First-principles data

According to r²SCAN, an Pd atom occupying an Zr site in amorphous ZrB2 (arithmetic mean over sites) (remark: not checked against measurements; a learned potential made the glass; some hops end in hardly any well; sites were chosen for an easy hop of the host's atom) has a vacancy-mediated migration barrier into an adjacent Zr vacancy of 0.73 eV.
At the rev-vdW-DF2 level, *CH2C(O)CHC(CH2)O → *CH2C(O)CHC(CH)O + *H over Rh(100) shows a breaking C-H bond distance at the TS of 1.61 Å, an imaginary frequency of the transition state (magnitude, rigid slab) of 806 cm-1, a net Bader charge on the adsorbate in the activated complex of -0.92 e and a zero-point vibrational energy correction to the forward reaction barrier of -0.16 eV.
According to RPBE//r2SCAN+rVV10, the reaction H2S(g) → SH* + H* (dissociative adsorption; SH goes to the In atom and H to the Sb atom) at two bonded surface atoms (bare In and bare Sb) on adsorbate-free InSb(110) (1.80 nm² surface cell) (remark: r2SCAN+rVV10 missed its lab check on barriers) has an Ea (relative to the adsorbed state) of 0.96 eV, an ETS − E(separated reactants) of 0.76 eV and a reverse reaction barrier of 0.57 eV.
At the HSE06 (partly with r2SCAN force constants) + T-matrix and Boltzmann transport level, Al_i in indium gallium zinc oxide [R3m] (ordered structure, charge state +3, phonon-carrier scattering neglected, defect concentration 1×10²⁰ cm⁻³, directionally averaged) (remark: the same calculation in r2SCAN missed its lab check on dopants that give free carriers; the defect's scattering is probably a little low; the real, disordered material conducts heat much less well) shows a lattice thermal conductivity at 300 K with a boundary scattering length of 20 nm of 4.22 W/m-K, a lattice thermal conductivity at 300 K with a boundary scattering length of 100 nm of 6.35 W/m-K and a lattice thermal conductivity at 300 K with a boundary scattering length of 1000 nm of 9.87 W/m-K.
At the ωB97M-V/SMD//B3LYP-D4 level, the first transition state in the aqueous oxidation of the Si-H bond of Si(SiH3)F2-H (a cluster model of silicon) by H2O2 with F⁻ (3 further explicit waters, etchant at 1 mol/L, its parts already together, multistep oxidation; at this point: Si-O forms and H transfer) shows a WBI(Si–H_leaving) of 0.87, an intrinsic atomic orbital (IAO) charge on the Si center of 1.31 e, a partial charge on the leaving hydrogen from intrinsic atomic orbital analysis of -0.19 e and a Si-O Wiberg bond order (forming bond) of 0.22.
According to r²SCAN, an O atom (bonded to 1 In and 2 Ga; 3.64 Å from the defect) at interstitial H (charge +1; as a hydroxyl; nearest metals Ga at 2.4 Å, Ga at 2.8 Å, Ga at 2.8 Å, Zn at 2.8 Å and Ga at 2.9 Å) in amorphous 1:2:1 indium-gallium-zinc oxide (remark: such values missed their lab check; a learned potential made the glass; includes a lasting rearrangement of the glass) has a C_Q (e²qQ/h) of ¹⁷O of 5.00 MHz and a quadrupolar asymmetry parameter ηQ of 0.37.
According to r2SCAN on HSE06 geometries, W on Hf's site next to a vacancy of O in HfZrO4 [Pc] (polar orthorhombic phase, Hf and Zr in alternate (001) planes, charge -1, spin 1/2, on the O site with 1 Hf and 2 Zr at a mean 2.11 Å, about C1 symmetry, nucleus: Zr with 7 O at 2.03 to 2.32 Å, 3.44 Å from the atom with the most spin) (remark: this charge is never the stable one; the ground state is unsure) has a local spin population from Voronoi analysis of 0.009 electrons.
According to RPBE//r2SCAN+rVV10, the reaction Sr* + NH3(g) → Sr(NH3)* at a top Sr atom (originally bonded to 7 F) on SrF2(111) (1.29 nm² cell) (remark: not checked against measurements) has a reaction energy of the ligand uptake step of -0.28 eV.
According to ωB97M-V without VV10//ωB97X-D3(BJ), gaseous Hf(NMe2)3(OAc) (name: (acetato)tris(dimethylamido)hafnium) (remark: not checked against measurements) has a static isotropic electronic polarizability α_iso of 26.1 Å^3.
According to HSE, O interstitial near the amorphous Al2O3/amorphous InGaZn4O7 interface (depth of 4.4 Å in amorphous Al2O3 from interface 1, 3 Al neighbor(s) in charge state +2, 4 Al neighbor(s) in charge state -2) (remark: one site in one model; the defect moves or rebonds away from this site; its depth differs with its charge; this method missed its lab check) has a one third of the trace of the 17O hyperfine tensor A, atom with the most spin, charge state +1 of -51.8 MHz.
According to r²SCAN, cleavage along the (100) plane of titanium monosilicide [Pnma] (isotypic with FeB, axes ordered b < c < a, fracture between layers 0.96 Å apart, Ti exposed on both fracture faces) (remark: not checked against measurements; r2SCAN probably overstates the clean faces' magnetism) has a work of cleavage into two relaxed (1×1) surfaces of 4.96 J m-2, an unrelaxed work of separation (both surfaces combined) of 5.43 J m-2, a peak tensile stress in unrelaxed cleavage of 31.2 GPa, a critical opening δc at peak cohesive stress of 0.66 Å and a rigid separation energy per cut bond of 1.02 eV.
At the HSE06-D3//r2SCAN+rVV10 level, Zr(NMe2)4 adsorbed on bare GaAs(110) (coverage 0.74 per nm², intact) (remark: the same calculation in r2SCAN+rVV10 missed its lab check) shows an adsorption energy (negative if bound) of -2.41 eV.
According to ωB97X-D3(BJ), the gas-phase protolysis Sb(N(CH3)2)3 + CH3OH → Sb(N(CH3)2)2(CH3O) + HN(CH3)2 has a singlet TS entropy relative to isolated reactants (T = 298 K, p = 1 bar) of -167.2 J/(mol K) and a ΔE_ZPE (singlet TS minus separated reactants) of -4.0 kJ/mol.
According to r²SCAN, an isolated 1.78 nm thick (10-11) slab of titanium [P63/mmc] (conduction along [1-210] at 300 K, 16 layers of atoms, each face ending in Ti and cut 0.37 Å above the layer beneath) (remark: not checked against measurements; magnetic here, unlike the bulk, perhaps spuriously; functionals differ widely on its moments) has a G_ball/W (ΔEF = -0.2 eV) of 13.9 G₀/nm, a G_ball/W (ΔEF = -0.1 eV) of 12.4 G₀/nm, a G_ball/W (ΔEF = +0.1 eV) of 12.0 G₀/nm and a G_ball/W (ΔEF = +0.2 eV) of 14.7 G₀/nm.
At the RPBE//rev-vdW-DF2 level, the reaction SiH3Cl* → SiH3* + Cl* on Si-terminated tetragonal MoSi2(112) precovered with 8.1 Cl per nm² (1.24 nm² cell) (remark: the layer has a lower arrangement that the search missed; the surface itself rearranges; may include a further rebuilding of the surface) shows a saddle-point energy with respect to the gaseous reactant of 3.49 eV and a transition-state energy relative to that on the clean surface, both referenced to the gas phase of 2.83 eV.
At the LAK on r2SCAN geometries level, a Zn atom (bonded to 5 O; to 4 O without the defect; 3.75 Å from the defect) at interstitial H (charge -1; as H on metal; nearest metals Ga at 1.8 Å, Zn at 1.8 Å, Zn at 2.8 Å, In at 2.9 Å and Ga at 3.1 Å) in amorphous 1:3:2 indium-gallium-zinc oxide (remark: such values missed their lab check; a learned potential made the glass; usually not the lowest form at this charge) shows a ⁶⁷Zn quadrupole coupling C_Q (eQV_zz/h) of 23.3 MHz.
At the HSE level, As substituting for Al near the interface of Al2O3 with the cation-terminated In0.5Ga0.5As(001) surface (1.5 Å into the amorphous Al2O3 from interface 1, the upper cation-terminated (001) face of In0.5Ga0.5As against Al2O3, at a site bonded to 4 O, Fermi level at the VBM of In0.5Ga0.5As, against grey As and fcc Al) (remark: one site in one model; not converged with the cell's size; a hybrid's energy for a metal is a doubtful reference; not checked against measurements) shows a formation energy of the -1 charge state of 5.54 eV.
According to DD-PBE0 on r2SCAN geometries, a single Mg interstitial in amorphous SiOₓ, x = 1.75 (Fermi level in the centre of the gap) (remark: not checked against measurements; the glass is a bond-switching model; no lower charge was tried) has a lowest-energy charge state of 2 e.
At the r2SCAN+rVV10//rev-vdW-DF2 level, *NHN → *N2 + *H over Pt(111) (remark: not checked against measurements) shows a ΔE_rxn (species adsorbed separately) of -1.05 eV.
According to r2SCAN+rVV10, the reaction N-H* + B(OMe)3 → N-B(OMe)2* + MeOH (first ligand exchange) on NH2/NH-terminated β-Si3N4(0001) (6.0 and 6.0 nm⁻², respectively) (1.50 nm² supercell) (remark: this method missed its lab check on barriers) has a forward barrier from the adsorbed state of 1.14 eV, a barrier height measured from the separated reactants of 0.57 eV, a backward activation energy from the adsorbed product complex of 0.87 eV and an effective activation barrier E_eff (maximum height of any state above any preceding state, desorption included) of 1.14 eV.
At the PBEsol on r2SCAN geometries level, vacancy-assisted La migration in tantalum hemicarbide [P-3m1] (substituting for Ta, as a complex with a vacant Ta site) (remark: not checked against measurements) shows an impurity–vacancy binding energy (positive if attractive) of 2.70 eV.
According to r²SCAN, an isolated 1.17 nm thick (10-10) slab of ruthenium metal [P63/mmc] (10-layer slab, Ru-terminated on both sides with an as-cut outer interlayer spacing of 0.78 Å, ordered H adlayer on the top surface at 8.7 atoms/nm², transport along [0001] at 300 K) (remark: not checked against measurements; magnetic here, unlike the bulk, perhaps spuriously; functionals differ widely on its moments) has a G_ball/W (ΔEF = -0.2 eV) of 14.4 G₀/nm, a G_ball/W (ΔEF = -0.1 eV) of 14.9 G₀/nm, a G_ball/W (ΔEF = +0.1 eV) of 13.6 G₀/nm and a G_ball/W (ΔEF = +0.2 eV) of 14.5 G₀/nm.
At the optB88-vdW//rev-vdW-DF2 level, the reaction AlCpCl* → AlCl* + (Cp)* on Al-terminated Ni2Al3(10-11) (remark: this method puts whole depositions too far uphill) shows a ΔE_rxn (species adsorbed separately) of -0.66 eV.
At the r²SCAN level, zirconium oxide [P42/nmc] (tetragonal cell, [100] tension, otherwise stress-free) shows a transverse strain ε⊥ orthogonal to [010] and the load under an applied tensile strain of 1% of -0.1 %.
According to HISS, interstitial H near the HfO2–InAs(001) interface (In-terminated InAs) (1.3 Å into the InAs from interface 1, the upper cation-terminated (001) face of InAs against HfO2, bonded to 1 O at charge +1, bonded to 1 O at charge -1, Fermi level at the VBM of InAs, against H2 molecules) (remark: one site in one model; not checked against measurements) has a formation energy of the 0 charge state of 1.26 eV.
According to optB88-vdW//rev-vdW-DF2, the splitting of surface-bound NiI2 into surface-bound NiI and one iodine adatom on the nickel/silicon-terminated (010) face of NiSi (b the shortest axis, c the longest) (remark: the same calculation in rev-vdW-DF2 missed its lab check) has an Ea from the adsorbed reactant of 0.23 eV.
At the r²SCAN level, migration of the Br interstitial in ditantalum nitride [P-31m] ((001) in-plane diffusion, highest-lying saddle configuration, bromine neighboured by 6 Ta and 4 N) shows a minimum Br-Ta distance of 2.39 Å, a minimum Br-N distance of 2.67 Å, a distance from Br to the nearest ideal Ta lattice site of 1.85 Å and a Br jump distance of 1.25 Å.
At the GGA-PBEsol level, tungsten disilicide [I4/mmm] (C11b crystal, stretched in the [111] direction, cell otherwise free to relax) shows a true stress in tension at 1% strain of 4.96 GPa, a true stress in tension at 2.5% strain of 11.7 GPa, a true stress in tension at 5% strain of 20.9 GPa, a true stress in tension at 7.5% strain of 28.0 GPa and a true stress in tension at 10% strain of 33.4 GPa.
According to r²SCAN, platinum dialuminide [Fm-3m] (fluorite structure, uniaxial compression along [110], other stress components relaxed) has an interatomic distance of the Al-Al neighbours stretched most by the load at 0% strain in compression of 2.949 Å, an interatomic distance of the Al-Al neighbours stretched most by the load at 0.8% strain in compression of 2.979 Å, an interatomic distance of the Al-Al neighbours stretched most by the load at 2% strain in compression of 3.027 Å, an interatomic distance of the Al-Al neighbours stretched most by the load at 4% strain in compression of 3.121 Å and an interatomic distance of the Al-Al neighbours stretched most by the load at 5% strain in compression of 3.172 Å.
At the LAK + Landauer transport level, P_Si at the Σ9 (221)[1-10] STGB in fluorite-type CoSi2 (solute coverage 2.36 atoms/nm²) (remark: the same calculation in r2SCAN missed its lab check on pure metals' clean boundaries; may not be converged) shows an increase in resistance-area product over the clean boundary of -0.13 fΩ m², a resistance-area product of 1.93 fΩ m², a mean electron reflectance of 60.8 % and an areal Landauer conductance of 0.3159 ×10¹⁵ S/m².
According to ωB97M-V//ωB97X-D3(BJ), the gas-phase protolysis Rh(C2H4)2Cp + CH3C(O)OH → Rh(CH3C(O)O)(C2H4)2 + CpH (remark: this method missed its lab check on transition metals' reaction enthalpies) has an enthalpy of reaction at 298 K of 74.2 kJ/mol, a ΔGr at 1 bar and 100 °C of 73.2 kJ/mol, a ΔGr at 1 bar and 200 °C of 73.3 kJ/mol, a ΔGr at 1 bar and 300 °C of 73.6 kJ/mol and a ΔGr at 1 bar and 400 °C of 73.9 kJ/mol.
According to ωB97M-V//ωB97X-D3(BJ), the gas-phase protolysis Al(CH3)2Cl + HBr → Al(CH3)2Br + HCl has an Eckart tunneling correction factor for the highest transition state at 100 °C of 1, an Eckart tunneling correction factor for the highest transition state at 200 °C of 1, an Eckart tunneling correction factor for the highest transition state at 300 °C of 1 and an Eckart tunneling correction factor for the highest transition state at 400 °C of 1.